Relaxed structures from a DFT study of these cases:
- C on O's site with added F near the interface of amorphous SiO2 on amorphous InGaZnO4
- C on O's site near the interface of amorphous SiO2 on amorphous InGaZnO4

They can include metastable forms and reference structures, such as a clean host or a free molecule. Learned potentials proposed many of the starting structures, and made any amorphous part.

A periodic cell (CFGa20In20O149Si35Zn20, charge +3), relaxed in r2SCAN:
246
Lattice="11 0 0 0 11 0 0 0 26.3236" pbc="T T T"
Si 9.362 10.091 0.126
O 4.757 10.267 0.095
O 7.667 9.943 0.206
O 6.751 1.875 0.358
O 9.811 0.547 0.511
Zn 8.868 2.139 0.549
O 1.559 7.473 0.502
O 4.665 3.731 0.553
Zn 0.468 5.772 0.569
Ga 6.314 0.149 0.701
O 2.173 2.506 0.731
In 5.377 5.785 0.842
O 2.11 10.406 0.828
O 9.556 6.027 0.957
O 6.527 7.518 1.179
O 10.033 9.031 1.198
In 8.561 7.582 1.726
Ga 0.945 8.715 1.852
Zn 3.018 3.862 1.959
O 9.098 3.217 2.125
In 1.96 1.004 2.19
O 1.1 4.725 2.196
O 6.095 10.756 2.472
O 4.323 5.385 2.642
Zn 4.698 9.323 2.599
Ga 10.717 3.594 2.835
O 2.843 8.424 2.775
O 6.034 2.775 3.054
O 0.114 7.492 3.105
O 0.814 10.203 3.174
O 0.538 2.024 3.349
O 3.588 10.918 3.325
Zn 7.912 2.474 3.4
O 3.218 2.525 3.479
O 8.172 8.458 3.571
Ga 5.576 4.429 3.681
Zn 3.735 6.953 3.704
Zn 7.516 10.242 3.708
O 7.052 5.511 3.893
Zn 0.835 5.871 3.877
In 5.121 1.176 3.989
O 8.645 0.765 4.079
Ga 2.374 9.763 4.08
O 5.198 8.195 4.284
O 10.338 4.528 4.457
In 10.708 0.533 4.563
Zn 6.886 7.318 4.667
In 9.941 8.129 4.695
O 2.487 6.12 4.982
Ga 2.616 2.148 5.179
O 6.332 10.839 5.259
O 1.768 0.519 5.449
O 7.323 2.891 5.431
O 4.837 4.452 5.368
In 8.263 4.824 5.502
O 2.76 8.995 5.676
O 10.125 9.879 5.747
O 8.578 6.896 5.841
Zn 5.16 9.378 5.917
O 4.317 1.752 5.98
O 0.195 7.015 6.014
Zn 10.886 3.612 6.112
In 8.021 1.028 6.182
O 10.182 1.783 6.226
O 1.904 3.524 6.29
Ga 3.294 4.929 6.254
Ga 1.923 7.488 6.357
Ga 5.705 3.34 6.667
O 6.191 8.056 7.087
In 2.094 10.449 7.244
O 9.587 4.689 7.268
O 6.882 4.636 7.363
Ga 9.946 6.592 7.356
O 3.141 6.455 7.453
O 6.248 1.677 7.672
Zn 10.083 9.743 7.654
O 4.286 10.06 7.709
Ga 4.581 0.894 7.775
O 4.068 3.903 7.758
O 8.046 10.625 7.908
Zn 4.766 7.296 8.002
O 1.489 8.582 7.964
Ga 7.498 8.811 8.12
Zn 10.628 1.653 8.171
O 2.755 1.276 8.286
Ga 2.486 3.127 8.3
O 9.206 8.089 8.282
O 8.806 2.204 8.427
Ga 8.099 3.926 8.525
O 0.382 10.91 8.492
O 0.358 6.075 8.607
O 0.712 3.181 8.895
Ga 7.43 1.161 9.109
In 2.015 7.072 9.301
Ga 10.806 4.647 9.573
O 5.711 5.723 9.575
O 4.84 0.769 9.832
O 6.903 3.104 9.875
O 8.981 4.97 9.87
O 4.045 7.708 9.877
O 6.789 8.869 9.866
In 4.778 9.678 10.041
Zn 0.768 9.679 10.055
O 3.2 3.137 10.229
Zn 5.095 2.844 10.255
C 6.526 6.087 10.257
In 2.753 1.15 10.596
F 3.019 5.673 10.722
O 7.603 0.55 10.826
O 1.167 8.004 10.934
O 2.662 10.145 10.86
O 10.237 10.406 10.958
In 8.336 9.576 11.15
O 0.432 4.999 11.309
O 9.696 2.564 11.447
Ga 8.303 5.804 11.38
Zn 2.096 3.991 11.537
In 7.693 2.499 11.785
Ga 3.885 7.059 11.789
O 9.004 7.404 11.81
Ga 10.49 0.975 11.891
O 1.199 1.758 11.927
O 5.61 2.476 12.203
O 4.665 8.757 12.197
In 0.263 7.002 12.428
O 7.588 4.583 12.503
Zn 10.463 3.916 12.626
O 3.497 1.004 12.965
O 4.552 5.63 12.97
In 2.889 9.886 12.975
O 2.413 6.838 13.13
O 7.621 9.515 13.135
Si 4.989 1.533 13.421
O 9.807 0.168 13.482
O 2.376 4.125 13.454
O 5.864 0.181 13.634
O 10.225 5.621 13.652
O 10.576 8.551 13.738
Ga 5.769 9.224 13.706
Zn 8.632 7.975 13.753
In 6.027 4.21 13.914
Si 3.134 5.516 13.869
O 1.27 10.639 13.966
Zn 7.813 0.264 14.116
In 1.794 2.009 14.055
O 8.092 2.209 14.069
O 10.77 2.746 14.126
Si 10.773 10.076 14.243
O 6.468 7.667 14.409
O 4.946 2.597 14.607
O 4.029 9.317 14.657
Si 9.392 2.645 14.996
Si 9.754 5.557 15.215
O 3.413 5.66 15.438
O 8.61 6.748 15.374
O 9.061 4.142 15.525
O 6.4 5.251 15.563
Si 6.933 6.731 15.647
O 10.275 10.107 15.784
O 2.11 2.093 16.004
O 0.021 5.819 16.142
O 9.675 1.654 16.232
Si 4.012 9.779 16.244
O 5.35 10.675 16.317
O 7.841 10.896 16.407
O 2.693 10.599 16.626
Si 9.447 0.129 16.723
O 4.382 3.771 17.009
Si 3.567 5.142 17
O 6.617 7.412 17.06
Si 2.416 1.109 17.224
O 4.216 8.531 17.209
Si 6.476 0.263 17.295
O 6.271 1.855 17.41
O 2.063 4.979 17.576
Si 0.571 5.598 17.652
O 4.425 6.142 17.943
Si 5.25 7.524 17.943
Si 4.932 2.613 17.975
O 3.741 1.518 18.081
O 1.165 1.058 18.234
O 9.819 10.886 18.249
O 0.625 7.08 18.29
O 10.555 4.641 18.47
O 6.499 10.552 18.735
Si 10.842 0.83 19.116
O 9.984 2.185 19.317
O 5.372 3.227 19.4
O 5.776 8.092 19.364
O 2.652 8.139 19.655
Si 10.312 3.694 19.77
Si 1.186 7.452 19.753
Si 5.909 9.626 19.936
O 4.387 10.008 20.341
O 3.128 4.088 20.39
O 0.235 0.136 20.501
O 0.196 8.498 20.482
O 0.663 3.572 20.629
O 1.323 6.087 20.595
Si 4.705 3.949 20.672
O 9.129 4.278 20.727
O 5.246 5.464 20.88
Si 3.357 8.9 20.912
Si 1.779 4.621 21.078
Si 0.617 9.815 21.343
O 6.786 9.789 21.267
O 2.196 9.699 21.7
O 4.071 7.753 21.826
O 4.968 3.077 22.002
Si 5.015 6.471 22.125
Si 8.841 4.03 22.302
O 7.55 3.098 22.506
O 6.49 6.988 22.499
O 1.938 4.693 22.674
O 10.843 9.86 22.735
O 6.1 0.881 22.8
Si 6.776 10.413 22.788
O 8.915 8.072 22.891
Si 6.122 2.476 22.958
O 10.187 3.45 22.982
O 8.558 5.439 23.135
O 8.347 10.64 23.154
Si 7.867 6.927 23.293
O 4.369 5.593 23.355
Si 9.459 9.511 23.441
Si 2.916 5.06 23.889
O 6.066 9.447 23.851
O 5.784 2.9 24.49
Si 10.597 3.405 24.555
O 2.314 6.348 24.689
O 0.762 2.314 24.805
O 2.971 3.706 24.798
O 7.593 6.978 24.906
O 9.759 9.452 25.02
O 2.827 9.09 25.064
O 3.022 0.917 25.156
O 10.932 4.88 25.19
O 9.145 3.127 25.273
Si 2.265 2.365 25.427
In 8.731 5.226 25.589
In 6.137 8.472 25.612
Si 2.734 7.568 25.665
Si 3.158 10.461 25.901
Si 5.97 3.2 26.063
O 4.292 7.26 26.116
O 6.897 4.544 26.3

A periodic cell (CFGa20In20O149Si35Zn20, charge +2, net moment 1 μB), relaxed in r2SCAN:
246
Lattice="11 0 0 0 11 0 0 0 26.3236" pbc="T T T"
Si 9.349 10.083 0.115
O 4.771 10.29 0.062
O 7.654 9.96 0.192
O 6.749 1.893 0.377
O 9.804 0.549 0.455
O 1.566 7.49 0.522
Zn 8.879 2.147 0.568
O 4.661 3.759 0.553
Zn 0.476 5.785 0.566
Ga 6.309 0.164 0.703
O 2.185 2.525 0.733
O 2.138 10.432 0.843
In 5.393 5.804 0.867
O 9.568 6.04 0.957
O 6.584 7.507 1.169
O 10.025 9.046 1.204
In 8.6 7.571 1.807
Ga 0.947 8.726 1.891
Zn 3.032 3.884 1.969
O 9.103 3.25 2.126
In 1.971 1.026 2.201
O 1.109 4.756 2.201
O 6.087 10.775 2.472
O 4.328 5.419 2.662
Zn 4.683 9.352 2.665
Ga 10.72 3.632 2.846
O 2.798 8.45 2.829
O 6.02 2.832 3.047
O 0.059 7.505 3.119
O 0.802 10.23 3.185
O 0.526 2.048 3.323
Zn 7.905 2.52 3.402
O 3.59 10.934 3.359
O 3.21 2.537 3.471
O 8.165 8.48 3.62
Ga 5.592 4.484 3.715
Zn 3.721 6.978 3.741
Zn 7.515 10.268 3.719
O 7.059 5.574 3.939
Zn 0.85 5.909 3.885
In 5.13 1.216 3.987
O 8.639 0.8 4.063
Ga 2.348 9.814 4.135
O 5.179 8.226 4.303
O 10.355 4.575 4.467
In 10.699 0.583 4.567
Zn 6.879 7.369 4.777
In 9.947 8.168 4.75
O 2.464 6.161 5.009
Ga 2.629 2.177 5.189
O 6.328 10.876 5.251
O 1.776 0.544 5.438
O 7.335 2.929 5.385
O 4.825 4.508 5.391
In 8.297 4.859 5.53
O 2.726 9.035 5.732
O 10.109 9.941 5.754
O 8.609 6.928 5.885
Zn 5.142 9.426 5.941
O 4.339 1.812 5.967
Zn 10.913 3.677 6.146
O 0.215 7.117 6.109
In 8.018 1.084 6.18
O 10.181 1.854 6.208
O 1.912 3.55 6.272
Ga 3.262 4.943 6.276
Ga 1.948 7.526 6.459
Ga 5.7 3.365 6.659
O 6.21 8.062 7.011
O 6.926 4.629 7.307
O 9.641 4.767 7.316
In 2.103 10.511 7.277
Ga 9.967 6.667 7.434
O 3.139 6.444 7.481
O 6.259 1.728 7.659
Zn 10.013 9.86 7.671
O 4.324 10.131 7.687
Ga 4.589 0.96 7.802
O 4.078 3.924 7.794
O 8.028 10.671 7.881
Zn 4.902 7.092 7.976
O 1.571 8.656 8.123
Ga 7.472 8.845 8.091
Zn 10.629 1.734 8.168
O 2.78 1.307 8.281
O 9.195 8.169 8.306
O 8.793 2.253 8.4
Ga 2.516 3.131 8.395
O 0.365 10.984 8.443
Ga 8.091 3.982 8.561
O 0.366 6.22 8.75
O 0.717 3.269 8.856
Ga 7.426 1.214 9.121
O 6.239 6.046 9.331
In 2.096 7.126 9.442
Ga 10.813 4.707 9.592
O 4.145 7.696 9.725
O 4.889 0.821 9.834
O 6.777 8.961 9.824
O 6.907 3.144 9.886
O 8.99 4.973 9.907
Zn 0.847 9.711 9.992
In 4.753 9.702 9.958
Zn 5.104 2.891 10.267
O 3.198 3.131 10.283
C 6.327 6.251 10.492
O 7.666 0.591 10.822
F 3.138 5.743 10.816
O 2.735 10.114 10.788
In 2.878 1.131 10.853
O 10.266 10.367 10.883
In 8.35 9.579 11.096
O 1.276 8.092 11.157
O 0.478 5.005 11.324
O 9.704 2.55 11.435
Ga 8.177 5.795 11.365
Ga 4.614 6.857 11.507
Zn 2.17 4.061 11.59
Ga 10.48 0.935 11.838
In 7.702 2.529 11.817
O 8.983 7.369 11.785
O 1.165 1.741 11.935
O 4.705 8.629 12.12
O 5.615 2.521 12.221
In 0.167 6.931 12.447
Zn 10.52 3.856 12.622
O 7.553 4.579 12.561
In 2.61 9.073 12.808
O 3.491 1.135 12.95
O 4.5 5.718 13.05
O 7.572 9.513 13.042
O 9.835 0.115 13.431
Si 4.986 1.554 13.43
O 2.182 6.928 13.409
O 2.362 4.198 13.49
O 5.844 0.185 13.591
O 10.155 5.535 13.646
Ga 5.701 9.248 13.639
Zn 8.535 7.956 13.719
O 10.459 8.476 13.753
O 1.309 10.393 13.794
In 5.949 4.238 13.931
Si 3.048 5.632 13.916
Zn 7.813 0.225 14.024
In 1.798 1.924 14.026
O 8.12 2.147 14.048
O 10.783 2.712 14.155
Si 10.785 10.001 14.186
O 6.499 7.721 14.416
O 3.979 9.264 14.549
O 5.008 2.57 14.658
Si 9.391 2.605 14.995
Si 9.707 5.503 15.211
O 8.589 6.71 15.389
O 9.017 4.088 15.538
O 3.422 5.668 15.48
O 6.346 5.283 15.572
Si 6.921 6.745 15.649
O 10.333 10.12 15.745
O 2.074 2.025 15.982
O 10.987 5.752 16.132
Si 3.983 9.708 16.135
O 9.648 1.626 16.246
O 5.339 10.591 16.246
O 7.839 10.83 16.376
O 2.681 10.535 16.566
Si 9.445 0.085 16.687
O 4.357 3.739 17.03
Si 3.557 5.121 17.016
O 6.604 7.415 17.07
O 4.179 8.467 17.126
Si 6.454 0.199 17.229
Si 2.403 1.03 17.185
O 6.242 1.792 17.364
O 2.048 4.95 17.589
Si 0.548 5.553 17.637
Si 5.214 7.506 17.917
O 3.726 1.448 18.042
Si 4.912 2.55 17.95
O 4.415 6.11 17.975
O 1.168 0.969 18.218
O 9.805 10.831 18.22
O 0.585 7.04 18.274
O 10.546 4.596 18.476
O 6.461 10.518 18.688
Si 10.836 0.763 19.087
O 10.004 2.131 19.308
O 5.713 8.086 19.347
O 5.348 3.136 19.395
O 2.619 8.135 19.613
Si 1.169 7.416 19.725
Si 10.31 3.641 19.766
Si 5.871 9.62 19.906
O 4.351 10.004 20.329
O 3.116 4.017 20.41
O 0.212 0.071 20.481
O 0.174 8.435 20.488
O 1.35 6.053 20.559
O 0.648 3.547 20.651
Si 4.698 3.885 20.661
O 9.112 4.21 20.718
O 5.233 5.407 20.855
Si 3.335 8.872 20.877
Si 1.776 4.592 21.078
O 6.752 9.797 21.237
Si 0.597 9.76 21.335
O 2.176 9.648 21.692
O 4.056 7.714 21.772
O 4.976 3.04 22.007
Si 5.007 6.439 22.081
Si 8.834 3.995 22.299
O 6.485 6.959 22.436
O 7.555 3.051 22.524
O 1.927 4.714 22.675
O 10.833 9.82 22.733
O 6.086 0.851 22.843
Si 6.763 10.383 22.772
O 8.901 8.042 22.869
Si 6.119 2.449 22.978
O 10.184 3.439 22.991
O 8.542 5.413 23.104
O 8.338 10.609 23.124
O 4.367 5.588 23.334
Si 7.846 6.898 23.258
Si 9.442 9.477 23.43
O 6.075 9.388 23.823
Si 2.916 5.071 23.886
O 5.783 2.9 24.503
Si 10.594 3.421 24.565
O 2.337 6.358 24.708
O 0.759 2.333 24.82
O 2.972 3.713 24.789
O 7.564 6.949 24.867
O 9.725 9.415 25.013
O 3.016 0.93 25.149
O 2.826 9.101 25.076
O 10.932 4.904 25.18
O 9.147 3.15 25.293
Si 2.266 2.379 25.432
In 8.726 5.248 25.597
In 6.163 8.474 25.621
Si 2.745 7.583 25.686
Si 3.167 10.478 25.902
Si 5.969 3.215 26.075
O 4.302 7.283 26.148
O 6.9 4.553 26.312

A periodic cell (CFGa20In20O149Si35Zn20, net moment 1 μB), relaxed in r2SCAN:
246
Lattice="11 0 0 0 11 0 0 0 26.3236" pbc="T T T"
O 4.784 10.285 0.007
Si 9.337 10.03 0.121
O 7.645 9.942 0.159
O 6.757 1.863 0.345
O 9.807 0.5 0.429
O 4.659 3.716 0.536
O 1.535 7.465 0.501
Zn 8.876 2.097 0.565
Zn 0.463 5.743 0.604
Ga 6.306 0.141 0.698
O 2.166 2.5 0.715
O 2.152 10.444 0.795
In 5.384 5.776 0.871
O 9.553 5.979 0.978
O 6.607 7.457 1.154
O 9.986 8.988 1.212
In 8.606 7.497 1.889
Ga 0.908 8.643 1.929
Zn 2.991 3.856 1.975
O 9.073 3.156 2.148
In 1.934 0.98 2.187
O 1.07 4.698 2.214
O 6.085 10.725 2.452
O 4.301 5.364 2.633
Zn 4.664 9.301 2.666
O 2.739 8.396 2.806
Ga 10.692 3.558 2.863
O 6.017 2.772 3.031
O 10.986 7.413 3.106
O 0.782 10.19 3.135
O 0.498 1.979 3.345
O 3.562 10.877 3.304
Zn 7.899 2.386 3.437
O 3.176 2.494 3.436
Ga 5.58 4.433 3.678
Zn 3.69 6.934 3.717
O 8.155 8.432 3.68
Zn 7.444 10.194 3.785
O 7.035 5.536 3.919
In 5.094 1.155 3.952
Zn 0.786 5.838 3.958
Ga 2.313 9.78 4.122
O 8.634 0.675 4.153
O 5.163 8.157 4.241
O 10.328 4.463 4.492
In 10.692 0.509 4.623
Zn 6.841 7.311 4.849
In 9.945 8.094 4.797
O 2.465 6.084 4.962
Ga 2.602 2.154 5.159
O 6.224 10.818 5.237
O 1.8 0.503 5.401
O 7.342 2.849 5.357
O 4.791 4.441 5.352
In 8.289 4.803 5.495
O 2.745 8.958 5.679
O 10.541 9.765 5.785
O 4.315 1.803 5.91
O 8.595 6.864 5.895
Zn 5.058 9.334 5.922
O 0.226 6.893 6.052
Zn 10.879 3.56 6.206
In 7.982 1.023 6.292
O 10.157 1.749 6.292
O 1.908 3.501 6.309
Ga 3.251 4.914 6.26
Ga 1.93 7.466 6.436
Ga 5.726 3.272 6.527
O 6.163 7.945 6.95
O 6.883 4.557 7.247
In 2.036 10.444 7.247
O 9.588 4.663 7.29
Ga 10.004 6.539 7.447
O 3.136 6.375 7.455
O 6.208 1.675 7.579
O 4.259 10.083 7.633
O 8.152 10.409 7.629
Ga 4.537 0.905 7.705
Zn 10.063 9.703 7.674
O 4.063 3.834 7.811
Zn 4.902 6.998 8.04
O 1.496 8.555 8.004
Ga 7.501 8.698 7.989
O 2.779 1.252 8.259
Zn 10.436 1.6 8.307
O 9.216 8.003 8.319
Ga 2.389 3.038 8.362
O 8.582 2.133 8.459
Ga 8.072 3.954 8.518
O 0.354 10.915 8.472
O 0.399 6.081 8.734
O 0.601 3.161 8.867
Ga 6.971 1.396 9.331
O 6.032 5.854 9.349
In 2.039 7.144 9.441
Zn 4.957 3.844 9.566
O 5.067 0.763 9.719
Ga 10.786 4.63 9.661
O 4.057 7.746 9.688
O 6.805 8.945 9.727
O 6.726 3.255 9.854
O 8.964 4.92 9.879
In 4.759 9.678 9.882
Zn 0.922 9.897 10.111
O 3.198 3.226 10.212
C 6.279 6.27 10.514
F 3.14 5.778 10.836
O 2.801 10.276 10.816
O 7.646 0.701 10.895
In 8.372 9.672 10.95
O 10.284 10.515 10.909
In 3.21 1.275 10.952
O 1.296 8.196 11.142
Ga 8.084 5.932 11.22
O 0.468 5.05 11.351
O 9.72 2.647 11.455
Ga 4.678 6.904 11.495
Zn 2.135 4.063 11.586
O 9.065 7.4 11.737
In 7.682 2.702 11.784
Ga 10.572 1.071 11.864
O 1.287 1.852 11.938
O 4.709 8.701 12.112
O 5.659 2.592 12.328
In 0.157 7.009 12.42
O 7.619 4.699 12.56
Zn 10.438 3.975 12.674
In 2.651 9.127 12.795
O 7.58 9.566 12.894
O 3.571 1.195 13.067
O 4.493 5.806 13.108
O 9.911 0.214 13.446
O 2.158 6.987 13.423
Si 5.072 1.638 13.543
O 2.381 4.252 13.496
Zn 8.537 8.01 13.62
Ga 5.741 9.326 13.599
O 5.91 0.245 13.69
Zn 7.897 0.32 13.731
O 10.2 5.623 13.701
O 10.441 8.546 13.748
O 1.347 10.411 13.803
In 5.96 4.315 13.88
Si 3.04 5.7 13.926
In 1.85 2.073 14.035
O 8.161 2.216 14.041
O 10.806 2.784 14.176
Si 10.818 10.055 14.186
O 6.596 7.841 14.412
O 4.033 9.314 14.561
O 5.066 2.655 14.77
Si 9.41 2.651 15.011
Si 9.72 5.562 15.243
O 8.616 6.767 15.44
O 6.332 5.385 15.529
O 3.366 5.723 15.511
O 9.043 4.137 15.57
Si 6.954 6.825 15.636
O 10.364 10.171 15.747
O 2.078 2.103 16.009
Si 4.01 9.767 16.134
O 0.005 5.792 16.173
O 9.652 1.664 16.265
O 5.356 10.642 16.312
O 7.874 10.825 16.501
O 2.705 10.603 16.556
Si 9.469 0.117 16.698
Si 3.558 5.174 17.03
O 4.381 3.808 17.064
O 6.594 7.486 17.059
O 4.158 8.526 17.141
Si 2.44 1.093 17.183
Si 6.489 0.243 17.271
O 6.293 1.844 17.385
O 2.062 4.981 17.646
Si 0.562 5.581 17.664
Si 4.955 2.599 17.94
Si 5.209 7.566 17.904
O 3.771 1.498 18.035
O 4.412 6.171 17.988
O 9.897 10.845 18.221
O 1.24 1.029 18.264
O 0.59 7.066 18.314
O 10.556 4.621 18.501
O 6.441 10.602 18.757
Si 10.895 0.783 19.095
O 10.036 2.136 19.326
O 5.706 8.134 19.345
O 5.385 3.165 19.401
O 2.627 8.171 19.649
Si 10.323 3.65 19.773
Si 1.184 7.439 19.755
Si 5.872 9.653 19.931
O 3.127 4.016 20.406
O 4.361 10.027 20.403
O 0.263 0.088 20.497
O 0.186 8.448 20.527
O 1.382 6.074 20.586
O 0.656 3.57 20.666
Si 4.71 3.89 20.66
O 9.112 4.202 20.718
O 5.233 5.413 20.868
Si 3.346 8.886 20.924
Si 1.797 4.603 21.081
O 6.774 9.782 21.256
Si 0.612 9.779 21.363
O 2.183 9.648 21.748
O 4.061 7.711 21.801
O 4.981 3.029 21.999
Si 5.016 6.438 22.099
Si 8.834 3.98 22.297
O 6.499 6.956 22.432
O 7.557 3.031 22.514
O 1.952 4.708 22.676
O 10.823 9.849 22.747
O 6.085 0.832 22.841
Si 6.763 10.362 22.791
O 8.916 8.032 22.854
Si 6.12 2.431 22.971
O 10.18 3.423 22.99
O 8.544 5.401 23.087
O 8.333 10.593 23.162
O 4.388 5.579 23.35
Si 7.861 6.888 23.254
Si 9.444 9.462 23.445
O 6.07 9.357 23.824
Si 2.93 5.066 23.896
O 5.781 2.885 24.488
Si 10.596 3.409 24.565
O 2.343 6.358 24.692
O 0.768 2.323 24.791
O 2.976 3.707 24.788
O 7.582 6.935 24.858
O 9.732 9.358 25.02
O 3.03 0.928 25.103
O 2.827 9.086 25.058
O 10.932 4.892 25.174
O 9.157 3.126 25.299
Si 2.271 2.364 25.421
In 8.722 5.229 25.609
In 6.169 8.452 25.637
Si 2.734 7.576 25.691
Si 3.178 10.476 25.871
Si 5.968 3.187 26.066
O 4.288 7.271 26.163
O 6.891 4.532 26.287

A periodic cell (CFGa20In20O149Si35Zn20, charge +3), relaxed in r2SCAN:
246
Lattice="11 0 0 0 11 0 0 0 26.3236" pbc="T T T"
Si 9.357 10.099 0.132
O 4.769 10.282 0.098
O 7.662 9.961 0.222
O 6.761 1.897 0.436
O 9.808 0.553 0.535
O 1.59 7.48 0.527
Zn 8.889 2.155 0.567
O 4.678 3.743 0.595
Zn 0.479 5.798 0.552
Ga 6.313 0.158 0.732
O 2.187 2.511 0.747
In 5.406 5.801 0.876
O 2.124 10.402 0.856
O 9.571 6.043 0.967
O 6.586 7.509 1.174
O 10.048 9.037 1.188
In 8.601 7.59 1.798
Ga 0.969 8.742 1.873
Zn 3.057 3.867 1.968
O 9.121 3.282 2.127
In 1.962 1.013 2.205
O 1.134 4.757 2.19
O 6.084 10.79 2.508
O 4.335 5.424 2.68
Zn 4.679 9.362 2.681
Ga 10.751 3.638 2.83
O 2.795 8.453 2.858
O 0.084 7.509 3.11
O 6.033 2.847 3.163
O 0.787 10.228 3.209
O 0.531 2.052 3.335
Zn 7.897 2.516 3.339
O 3.567 10.938 3.368
O 3.218 2.539 3.489
O 8.191 8.509 3.621
Ga 5.586 4.517 3.761
Zn 0.906 5.926 3.836
Zn 3.739 6.985 3.752
Zn 7.506 10.282 3.769
O 7.055 5.618 3.928
In 5.107 1.2 4.02
O 8.594 0.868 4.095
Ga 2.335 9.816 4.158
O 5.181 8.239 4.316
O 10.402 4.589 4.463
In 10.678 0.602 4.569
In 9.999 8.198 4.731
Zn 6.906 7.419 4.79
O 2.461 6.177 5.029
Ga 2.609 2.172 5.194
O 6.311 10.879 5.296
O 4.823 4.577 5.442
In 8.408 4.904 5.384
O 1.755 0.542 5.464
O 7.326 3.082 5.568
O 10.026 9.978 5.728
O 2.74 9.064 5.771
O 8.674 6.933 5.852
O 4.316 1.822 5.993
Zn 5.137 9.365 6.003
In 7.987 1.142 6.198
O 10.16 1.87 6.21
Zn 10.907 3.673 6.168
O 0.262 7.243 6.184
O 1.891 3.55 6.267
Ga 3.22 4.941 6.3
Ga 2.037 7.517 6.489
Ga 5.673 3.397 6.687
O 6.266 7.987 6.98
O 9.552 4.783 7.284
In 2.113 10.5 7.303
Ga 9.976 6.691 7.427
O 6.667 4.833 7.535
O 3.268 6.46 7.494
Zn 9.951 9.889 7.638
O 6.24 1.769 7.665
O 4.37 10.104 7.746
Ga 4.601 0.947 7.825
O 4.034 3.921 7.815
Zn 5.462 6.386 7.803
O 7.998 10.691 7.875
Ga 7.462 8.843 8.073
Zn 10.586 1.709 8.162
O 2.785 1.271 8.316
O 9.193 8.182 8.306
O 1.737 8.631 8.266
O 8.744 2.283 8.376
Ga 2.51 3.096 8.438
O 0.343 10.949 8.421
Ga 8.024 4.019 8.537
O 0.695 3.245 8.829
O 0.365 6.208 8.751
Ga 7.391 1.21 9.123
In 2.219 6.976 9.407
Ga 10.791 4.678 9.557
O 4.737 7.255 9.661
O 4.947 0.807 9.842
O 6.805 9.027 9.806
O 6.89 3.128 9.894
O 8.977 4.949 9.868
Zn 0.864 9.588 9.926
In 4.81 9.667 9.952
O 6.511 6.129 10.181
O 3.188 3.048 10.308
Zn 5.097 2.905 10.362
F 3.088 5.583 10.611
C 5.454 6.701 10.585
O 2.776 10.019 10.672
O 7.74 0.575 10.818
In 2.897 1.047 10.82
O 10.311 10.235 10.901
In 8.338 9.568 11.122
O 1.393 7.977 11.185
O 0.43 4.977 11.3
Ga 8.043 5.722 11.257
O 9.749 2.502 11.415
Zn 2.178 4.09 11.553
O 8.88 7.315 11.7
Ga 10.499 0.866 11.782
In 7.747 2.508 11.765
O 1.186 1.62 11.916
O 4.733 8.805 12.087
In 10.985 6.921 12.199
O 5.686 2.445 12.264
Ga 4.875 6.831 12.523
Zn 10.496 3.858 12.62
O 7.674 4.537 12.572
In 2.656 9.06 12.743
O 3.521 1.034 12.918
O 4.727 5.072 13.238
O 3.017 6.825 13.191
O 7.585 9.428 13.159
O 9.816 0.086 13.395
Si 4.989 1.494 13.428
O 2.268 4.125 13.468
O 5.939 0.191 13.599
Zn 8.621 7.915 13.647
Ga 5.687 9.346 13.617
O 10.245 5.591 13.653
O 10.518 8.44 13.664
O 1.32 10.35 13.751
Si 3.25 5.34 13.943
In 1.808 1.877 13.989
O 6.118 7.396 14.032
Zn 7.862 0.216 14.105
O 8.08 2.195 14.108
O 10.77 2.693 14.122
Si 10.794 9.973 14.136
In 6.306 3.87 14.154
O 3.999 9.299 14.547
O 4.966 2.419 14.719
Si 9.418 2.626 15.005
Si 9.665 5.567 15.17
O 8.416 6.713 15.173
Si 6.729 6.674 15.43
O 9.015 4.126 15.492
O 3.322 5.59 15.514
O 6.338 5.177 15.656
O 10.303 10.093 15.687
O 2.043 2.107 15.947
Si 3.944 9.763 16.124
O 9.678 1.627 16.234
O 10.827 5.887 16.207
O 5.343 10.573 16.27
O 7.844 10.869 16.349
O 2.641 10.629 16.454
Si 9.463 0.079 16.666
O 6.374 7.584 16.696
Si 2.376 1.094 17.141
O 4.294 3.746 17.106
Si 3.485 5.119 17.064
Si 6.455 0.228 17.227
O 4.006 8.544 17.16
O 6.221 1.821 17.345
O 1.964 5.008 17.621
Si 0.454 5.596 17.681
Si 5.138 7.576 17.791
O 4.398 6.156 17.915
O 3.705 1.434 18.022
Si 4.887 2.542 17.98
O 1.142 1.018 18.171
O 9.83 10.812 18.191
O 0.49 7.059 18.356
O 10.484 4.58 18.483
O 6.503 10.576 18.695
Si 10.84 0.762 19.074
O 5.797 8.108 19.173
O 9.978 2.108 19.314
O 5.334 3.088 19.434
O 2.588 8.091 19.639
Si 10.285 3.619 19.779
Si 1.128 7.404 19.791
Si 5.894 9.605 19.851
O 4.359 9.95 20.244
O 0.258 0.063 20.45
O 3.114 4.035 20.411
O 0.642 3.524 20.637
O 1.304 6.033 20.612
O 0.166 8.435 20.57
Si 4.692 3.874 20.686
O 9.095 4.186 20.738
O 5.256 5.388 20.859
Si 3.344 8.853 20.861
Si 1.761 4.569 21.093
O 6.732 9.745 21.214
Si 0.626 9.781 21.357
O 4.101 7.71 21.745
O 2.211 9.657 21.691
O 4.952 3.043 22.044
Si 5.031 6.427 22.081
Si 8.826 3.988 22.322
O 6.508 6.946 22.447
O 7.535 3.064 22.566
O 1.93 4.661 22.692
Si 6.76 10.367 22.74
O 6.08 0.836 22.792
O 10.854 9.882 22.75
O 8.932 8.054 22.885
Si 6.105 2.428 22.992
O 10.181 3.424 23
O 8.565 5.418 23.121
O 8.337 10.613 23.07
O 4.367 5.584 23.328
Si 7.874 6.907 23.266
Si 9.455 9.509 23.421
O 6.09 9.392 23.823
Si 2.924 5.053 23.89
O 5.77 2.824 24.536
Si 10.601 3.419 24.569
O 2.342 6.346 24.703
O 0.766 2.332 24.831
O 2.99 3.707 24.816
O 7.588 6.964 24.877
O 9.719 9.482 25.009
O 2.84 9.09 25.083
O 3.014 0.916 25.174
O 10.935 4.903 25.183
O 9.154 3.149 25.301
Si 2.272 2.371 25.444
In 8.732 5.252 25.6
In 6.173 8.473 25.618
Si 2.76 7.566 25.682
Si 3.168 10.461 25.919
Si 5.973 3.197 26.092
O 4.317 7.266 26.14
O 6.894 4.549 26.289
